First-principles data

DFT-r2SCAN gives CaSiAs2S6 (P-1) (no spin) a computed lowest direct bandgap of 2.12 eV.
DFT-HSE06 gives B$_{8}$O$_{3}$S$_{6}$ (#5) a computed lowest direct bandgap of 3.93 eV.
DFT-HSE06 gives Ca$_{2}$RuNbO$_{7}$ (#46) a computed lowest direct bandgap of 2.55 eV.
DFT-HSE06 gives BaLaGaReO$_{6}$ (#215) a computed lowest direct bandgap of 2.57 eV and a density ρ of 8.34 g cm⁻³.